Computed values

The (011) surface of LiTaO3 (space group Pnma) was studied in r2SCAN, where its adsorption energy of whole H2 in r2SCAN equals -0.12 eV.